{"formula": "low-density amorphous structure of InGaZnO4 at 5.24 grams per cubic centimetre", "case": "O atom (bonded to 3 In and 1 Zn; 3.11 Å from the defect) at interstitial H (charge -1; as a hydroxyl; nearest metals Zn at 2.3 Å, Zn at 2.6 Å, In at 2.9 Å, In at 3.0 Å and In at 3.3 Å)", "xc": "LAK on r2SCAN geometries", "remark": "such values missed their lab check; a learned potential made the glass; metals trap two of the electrons, and in HSE06 such forms are almost never as stable as charge +1", "¹⁷O quadrupolar coupling constant C_Q [MHz]": -1.06}
{"formula": "a-InGaZnO (In:Ga:Zn = 5:1:3)", "case": "O atom (bonded to 2 Ga and 1 Zn; 3.30 Å from the defect) at an O vacancy (charge +2; the missing O was bonded to 1 Ga and 2 Zn; nearest metals Zn at 2.4 Å, Zn at 2.5 Å, Ga at 2.7 Å, In at 2.9 Å and Ga at 3.4 Å)", "xc": "r2SCAN meta-GGA", "remark": "such values missed their lab check; a learned potential made the glass", "¹⁷O quadrupolar coupling constant C_Q [MHz]": 5.32, "electric-field-gradient (EFG) asymmetry η": 0.80}
{"formula": "a-InGaZnO (In:Ga:Zn = 1:3:6)", "case": "O atom (bonded to 1 Ga and 3 Zn; 3.54 Å from the defect) at an O vacancy holding two H (charge +2; as one H on metal and a hydroxyl; the missing O was bonded to 1 In, 1 Ga and 2 Zn; nearest metals Ga at 1.9 Å, Zn at 2.0 Å, Zn at 2.2 Å, In at 3.1 Å and Ga at 3.5 Å)", "xc": "HSE06 on r2SCAN geometries", "remark": "such values missed their lab check; a learned potential made the glass", "¹⁷O quadrupolar coupling constant C_Q [MHz]": 2.07}
{"formula": "a-InGaZnO (In:Ga:Zn = 3:1:1)", "case": "O atom (bonded to 3 In; 3.25 Å from the defect) at an O vacancy (charge 0; the missing O was bonded to 2 In and 1 Ga; nearest metals Ga at 1.6 Å, In at 1.9 Å, In at 2.6 Å, In at 3.5 Å and In at 3.7 Å)", "xc": "HSE06 on r2SCAN geometries", "remark": "such values missed their lab check; a learned potential made the glass; it may ionize in a larger cell", "¹⁷O quadrupolar coupling constant C_Q [MHz]": 4.27}
{"formula": "amorphous In-Zn oxide (In:Zn = 1:1)", "case": "O atom (bonded to 3 In; 3.32 Å from the defect) at interstitial H (charge +1; as a hydroxyl; nearest metals In at 2.3 Å, Zn at 2.5 Å, In at 2.6 Å, In at 2.6 Å and In at 2.9 Å)", "xc": "HSE06 on r2SCAN geometries", "remark": "such values missed their lab check; a learned potential made the glass", "¹⁷O quadrupolar coupling constant C_Q [MHz]": 5.18}
{"formula": "a-InGaZnO (In:Ga:Zn = 2:1:1)", "case": "O atom (bonded to 3 In and 1 Ga; 3.99 Å from the defect) at interstitial H (charge -1; as a hydroxyl; nearest metals Zn at 2.4 Å, Ga at 2.9 Å, In at 2.9 Å, In at 2.9 Å and In at 3.0 Å)", "xc": "r2SCAN meta-GGA", "remark": "such values missed their lab check; a learned potential made the glass; it may ionize in a larger cell; metals trap two of the electrons, and in HSE06 such forms are almost never as stable as charge +1; the sign means little, as η is near 1", "¹⁷O quadrupolar coupling constant C_Q [MHz]": 3.31, "electric-field-gradient (EFG) asymmetry η": 0.99}
{"formula": "a-In-Ga-O (cation ratio In:Ga = 1:5)", "case": "O atom (bonded to 3 Ga; 3.57 Å from the defect) at interstitial H (charge -1; as a hydroxyl; nearest metals Ga at 2.6 Å, Ga at 2.6 Å, Ga at 2.7 Å, Ga at 2.8 Å and Ga at 2.8 Å)", "xc": "r2SCAN meta-GGA", "remark": "such values missed their lab check; a learned potential made the glass; metals trap two of the electrons, and in HSE06 such forms are almost never as stable as charge +1; includes a lasting rearrangement of the glass", "¹⁷O quadrupolar coupling constant C_Q [MHz]": 5.99, "electric-field-gradient (EFG) asymmetry η": 0.56}
{"formula": "amorphous In-Ga-Zn oxide (In:Ga:Zn = 2:2:1)", "case": "O atom (bonded to 1 In, 1 Ga and 1 Zn; 2.71 Å from the defect) at interstitial H (charge -1; as H on metal; nearest metals Ga at 1.6 Å, In at 2.5 Å, Zn at 3.3 Å, Zn at 3.3 Å and In at 3.3 Å)", "xc": "LAK on r2SCAN geometries", "remark": "such values missed their lab check; a learned potential made the glass; usually not the lowest form at this charge", "¹⁷O quadrupolar coupling constant C_Q [MHz]": 4.70}
{"formula": "a-InGaZnO (In:Ga:Zn = 2:3:1)", "case": "O atom (bonded to 1 In, 1 Ga and 1 Zn at 1.80 to 2.14 Å), undefected host, quenched structure no. 2", "xc": "r2SCAN meta-GGA", "remark": "such values missed their lab check; a learned potential made the glass", "¹⁷O quadrupolar coupling constant C_Q [MHz]": 4.82, "electric-field-gradient (EFG) asymmetry η": 0.80}
{"formula": "amorphous In-Ga-Zn oxide (In:Ga:Zn = 1:3:2)", "case": "O atom (bonded to 2 In, 1 Ga and 1 Zn at 2.00 to 2.24 Å), defect-free, quenched sample 2", "xc": "LAK on r2SCAN geometries", "remark": "such values missed their lab check; a learned potential made the glass", "¹⁷O quadrupolar coupling constant C_Q [MHz]": -3.04}
{"formula": "a-InGaZnO (In:Ga:Zn = 4:2:3)", "case": "O atom (bonded to 1 In and 2 Ga at 1.86 to 2.17 Å), undefected host, quenched structure no. 2", "xc": "LAK on r2SCAN geometries", "remark": "such values missed their lab check; a learned potential made the glass", "¹⁷O quadrupolar coupling constant C_Q [MHz]": 4.28}
{"formula": "a-In-Zn-O (cation ratio In:Zn = 1:3)", "case": "O atom (bonded to 1 In and 3 Zn at 1.96 to 2.32 Å), undefected host, quenched structure no. 3", "xc": "r2SCAN with semicore states", "remark": "such values missed their lab check; a learned potential made the glass", "¹⁷O quadrupolar coupling constant C_Q [MHz]": -2.50}
{"formula": "a-In-Ga-O (cation ratio In:Ga = 3:1)", "case": "O atom (bonded to 3 In and 1 Ga; 3.33 Å from the defect) at an O vacancy (charge +2; the missing O was bonded to 3 In and 1 Ga; nearest metals Ga at 1.9 Å, In at 2.3 Å, In at 2.5 Å, In at 2.5 Å and In at 3.4 Å)", "xc": "LAK on r2SCAN geometries", "remark": "such values missed their lab check; a learned potential made the glass; includes a lasting rearrangement of the glass", "¹⁷O quadrupolar coupling constant C_Q [MHz]": 2.22}
{"formula": "a-InGaZnO (In:Ga:Zn = 2:1:2)", "case": "O atom (bonded to 2 In and 2 Zn; 3.10 Å from the defect) at an O vacancy holding one H (charge -1; as H on metal; the missing O was bonded to 1 In, 1 Ga and 1 Zn; nearest metals Ga at 1.9 Å, Zn at 1.9 Å, In at 2.2 Å, In at 3.5 Å and Ga at 3.5 Å)", "xc": "r2SCAN meta-GGA", "remark": "such values missed their lab check; a learned potential made the glass; it may ionize in a larger cell; metals trap two of the electrons, and in HSE06 such forms are almost never as stable as charge +1", "¹⁷O quadrupolar coupling constant C_Q [MHz]": 3.40, "electric-field-gradient (EFG) asymmetry η": 0.31}
{"formula": "non-crystalline Ga2O3", "case": "O atom (bonded to 3 Ga; 1.51 Å from the defect) at an O vacancy (charge +2; the missing O was bonded to 3 Ga; nearest metals Ga at 1.9 Å, Ga at 2.0 Å, Ga at 2.1 Å, Ga at 2.7 Å and Ga at 2.9 Å)", "xc": "LAK on r2SCAN geometries", "remark": "such values missed their lab check; a learned potential made the glass", "¹⁷O quadrupolar coupling constant C_Q [MHz]": 5.02}
{"formula": "non-crystalline In2O3", "case": "O atom (bonded to 4 In; 3.14 Å from the defect) at interstitial H (charge +1; as a hydroxyl; nearest metals In at 2.5 Å, In at 2.6 Å, In at 2.9 Å, In at 3.1 Å and In at 3.3 Å)", "xc": "HSE06 on r2SCAN geometries", "remark": "such values missed their lab check; a learned potential made the glass; the structure isn't a minimum in HSE06; the sign means little, as η is near 1", "¹⁷O quadrupolar coupling constant C_Q [MHz]": 1.86}
{"formula": "a-InGaZnO (In:Ga:Zn = 2:1:3)", "case": "O atom (bonded to 1 Ga and 2 Zn; 2.32 Å from the defect) at interstitial H (charge -1; as H on metal; nearest metals In at 1.7 Å, Ga at 2.6 Å, Zn at 2.7 Å, Ga at 2.8 Å and Zn at 3.1 Å)", "xc": "r2SCAN meta-GGA", "remark": "such values missed their lab check; a learned potential made the glass; usually not the lowest form at this charge; includes a lasting rearrangement of the glass", "¹⁷O quadrupolar coupling constant C_Q [MHz]": 5.43, "electric-field-gradient (EFG) asymmetry η": 0.28}
{"formula": "a-InGaZnO (In:Ga:Zn = 3:2:1)", "case": "O atom (bonded to 2 In and 2 Ga; 3.45 Å from the defect) at an O vacancy (charge +2; the missing O was bonded to 2 In and 1 Zn; nearest metals In at 2.3 Å, In at 2.6 Å, Zn at 2.8 Å, Ga at 2.9 Å and Ga at 3.4 Å)", "xc": "HSE06 on r2SCAN geometries", "remark": "such values missed their lab check; a learned potential made the glass", "¹⁷O quadrupolar coupling constant C_Q [MHz]": -3.17}
{"formula": "a-InGaZnO (In:Ga:Zn = 1:4:1)", "case": "O atom (bonded to 2 In and 2 Ga; 2.49 Å from the defect) at an O vacancy holding one H (charge -1; as H on metal; the missing O was bonded to 1 In and 2 Ga; nearest metals Ga at 1.4 Å, In at 1.9 Å, Ga at 2.1 Å, In at 3.4 Å and Ga at 3.5 Å)", "xc": "HSE06 on r2SCAN geometries", "remark": "such values missed their lab check; a learned potential made the glass; metals trap two of the electrons, and in HSE06 such forms are almost never as stable as charge +1; the sign means little, as η is near 1", "¹⁷O quadrupolar coupling constant C_Q [MHz]": 2.76}
{"formula": "a-In-Ga-O (cation ratio In:Ga = 1:1)", "case": "O atom (bonded to 3 In; 2.89 Å from the defect) at interstitial H (charge -1; as a hydroxyl; nearest metals Ga at 2.5 Å, In at 2.6 Å, Ga at 2.8 Å, In at 3.2 Å and In at 3.3 Å)", "xc": "HSE06 on r2SCAN geometries", "remark": "such values missed their lab check; a learned potential made the glass; metals trap two of the electrons, and in HSE06 such forms are almost never as stable as charge +1", "¹⁷O quadrupolar coupling constant C_Q [MHz]": 4.95}
{"formula": "a-InGaZnO (In:Ga:Zn = 1:1:4)", "case": "O atom (bonded to 2 In and 1 Zn; 2.84 Å from the defect) at an O vacancy holding two H (charge +2; as one H on metal and a hydroxyl; the missing O was bonded to 1 In and 3 Zn; nearest metals Zn at 1.9 Å, Zn at 2.0 Å, Zn at 2.4 Å, In at 2.6 Å and Ga at 3.1 Å)", "xc": "HSE06 on r2SCAN geometries", "remark": "such values missed their lab check; a learned potential made the glass", "¹⁷O quadrupolar coupling constant C_Q [MHz]": 6.26}
{"formula": "amorphous In-Ga oxide (In:Ga = 2:1)", "case": "O atom (bonded to 2 In and 1 Ga; 3.92 Å from the defect) at interstitial H (charge +1; as a hydroxyl; nearest metals Ga at 2.5 Å, Ga at 2.6 Å, In at 2.7 Å, In at 2.8 Å and In at 2.9 Å)", "xc": "r2SCAN meta-GGA", "remark": "such values missed their lab check; a learned potential made the glass", "¹⁷O quadrupolar coupling constant C_Q [MHz]": 5.01, "electric-field-gradient (EFG) asymmetry η": 0.65}